{"compound": "CH3CH2CH2CH adsorbed on Al-terminated theta-CuAl2(001)", "method": "rev-vdW-DF2", "remark": "this method missed its lab check", "energy of formation from CH4(g) and H2(g) [eV]": 2.11}
{"compound": "hydrogen interstitial defect in amorphous In-Ga-Zn oxide of metal composition In:Ga:Zn = 1:2:1", "system": "site mean, EF set to the CBM, μ = ½E(H2)", "method": "HSE06 (relaxed in HSE06)", "remark": "a learned potential made the glass; not checked against measurements", "formation energy of the defect in the +1 charge state [eV]": -0.44, "q = -1 formation energy (hydride-only data for q = -1) [eV]": 0.80}
{"compound": "F_O defect in a-In-Ga-O (In/Ga = 1/2)", "system": "at an O site originally bonded to Ga at 1.85 Å, In at 2.12 Å, In at 2.19 Å, Ga at 2.21 Å, Fermi level at the conduction band minimum, against ½F2 and ½O2", "method": "HSE06", "remark": "a learned potential made the glass; not checked against measurements; one site in one model", "formation energy of the defect in the +1 charge state [eV]": -0.25}
{"compound": "CH2 adsorbed on the Rh(111) surface precovered with 6.0 × 10^14 CH3/cm²", "system": "supercell area of 1.01 nm²", "method": "RPBE//rev-vdW-DF2", "remark": "the same calculation in rev-vdW-DF2 missed its lab check on clean surfaces; the search may have missed a lower arrangement of the layer", "energy of formation from CH4(g) and H2(g) [eV]": 1.38, "adsorption energy difference from the bare surface (positive if weaker) [eV]": 0.19}
{"compound": "cyclo-[C(C(CH3)2)CHCHC(CH3)CHCH] on Ru(0001)", "method": "RPBE//rev-vdW-DF2", "remark": "the same calculation in rev-vdW-DF2 missed its lab check", "energy of formation from CH4(g) and H2(g) [eV]": 9.96}
{"compound": "F on O's site in amorphous In-Ga-Zn oxide (In:Ga:Zn = 4:1:1)", "system": "at an O site originally bonded to Ga at 1.85 Å, Ga at 1.87 Å, In at 2.13 Å, Fermi level at the conduction band minimum, against ½F2 and ½O2", "method": "HSE06", "remark": "a learned potential made the glass; not checked against measurements; one site in one model; in a larger cell the conduction band may take its electrons; includes a lasting rearrangement of the glass", "formation energy of the defect in the -1 charge state [eV]": 2.58}
{"compound": "CH3O/HfSi(210) (Si termination, lattice parameters b < c < a)", "method": "rev-vdW-DF2", "remark": "this method missed its lab check", "energy of formation from CH4(g), H2O(g) and H2(g) [eV]": -0.37}
{"compound": "V_O near the a-HfO2/1L-WS2 interface", "system": "in a-HfO2, 1.1 Å from interface 1, site bonded to 2 Hf, EF at the monolayer WS2 VBM, referenced to molecular O2", "method": "r2SCAN+rVV10", "remark": "one site in one model; not checked against measurements", "formation energy, charge state +1 [eV]": 3.87}